Computed values

Compound & Symmetry & System & Method & Remark & Average distance from the Sb site to its first coordination shell [Å] \\
\hline
trigonal SbBN$_{2}$ & P3m1, no. 156 & - & rev-vdW-DF2 & doubtful: the result may have an error that comes from the set-up or the analysis & 2.217 \\
monoclinic AlB$_{2}$N$_{2}$Sb & Cm, no. 8 & - & DFT-PBEsol & - & 2.293 \\
Na2H2SbCl & Pm & - & DFT-PBE & - & 1.757 \\
monoclinic Sb$_{4}$S$_{3}$Te$_{3}$ & Cm, no. 8 & - & PBE+D3(BJ) & - & 2.835 \\
GaB3N2Sb2 & Cm & - & PBE+D3(BJ) & - & 2.420 \\
monoclinic ZrPtSb$_{2}$Br$_{2}$ & Pm, no. 6 & - & rVV10 & - & 2.832 \\
monoclinic SbGaNAs & Pm, no. 6 & - & DFT-PBE & - & 2.372 \\
monoclinic GaAl$_{2}$BSb$_{4}$ & Pm, no. 6 & - & DFT-PBE & - & 2.564 \\
monoclinic Na$_{6}$ZnSb$_{2}$ & C2/m, no. 12 & - & DFT-PBEsol & - & 2.647 \\
monoclinic SbB$_{2}$N$_{3}$ & Cm, no. 8 & at the lattice parameters of AlB$_{2}$N$_{3}$ & DFT-PBE & doubtful: the result may have an error that comes from the set-up or the analysis & 2.142 \\
monoclinic Sb$_{4}$SeS & Pc, no. 7 & - & DFT-PBEsol & - & 3.086 \\
monoclinic AlB$_{5}$N$_{3}$Sb$_{3}$ & C2, no. 5 & - & PBE+D3(BJ) & - & 2.200 \\